Fe4 Ni5 Pt3 (Pm), point defect V_Fe^{0} (next to 2 Fe, 6 Ni and 4 Pt), 24 atoms/cell by HSE06 (remark: doubtful: the cells may be in different spin or electronic states, so their differences needn't come from the stated change) → density of states within about 0.4 eV of the Fermi level 0.273 states/eV per atom, spin polarisation near the Fermi level -38.80 %, net spin moment of the cell 34.5 μB, largest spin moment on one atom 3.498 μB
N1 Sc1 Sn1 Ti1 (P-3m1), point defect V_Sc^{0}, 32 atoms/cell by r²SCAN → mean outward shift of the defect site's first shell of neighbours 0.135 Å, largest shift of a host atom 0.135 Å
InSbGeTe4 (R3m) by HSEsol → computed smallest direct gap 0.991 eV
Ca2 Ga1 Pd2 (C2/c), (010) slab, 11.3 Å thick film by PBEsol → work function 3.29 eV
Y2SnC (P63/mmc) by WC → density of states within about 0.2 eV of the Fermi level 0.373 states/eV per atom
Hf2Se (P63/mmc) by r²SCAN → formation energy -0.93 eV/atom
Al5 As3 Ga2 P4 (P1), point defect V_Al^{0} (site 5 of 5), 28 atoms/cell by DD-RSH-CAM → computed widest gap near the Fermi level 1.419 eV, computed gap between filled and empty levels 0.000 eV
Co1 Hf2 Ni6 (C2/m) by HSE06 → density of states within about 0.2 eV of the Fermi level 0.342 states/eV per atom, spin polarisation near the Fermi level -0.72 %, largest spin moment on one atom 1.897 μB